DFT results

HSE06 gives ZrNi₂Si₂ in I4/mmm (biaxially strained by -0.75% in the (110) plane) a near-Fermi-level density of states (DOS, window half-width ≈ 0.2 eV) of 0.354 states/eV per atom, an energy relative to the unstrained structure of 1.474 meV atom⁻¹ and an average in-plane stress (σxx + σyy)/2 (tensile > 0) of -2.436 GPa. PBEsol gives Al₂InP₃ in P6₃22 (biaxially strained by -1.2% in the (10-10) plane) a near-Fermi-level density of states (DOS, window half-width ≈ 0.4 eV) of 0.299 states/eV per atom, an energy relative to the unstrained structure of 1.750 meV atom⁻¹ and an average in-plane stress (σxx + σyy)/2 (tensile > 0) of -1.605 GPa.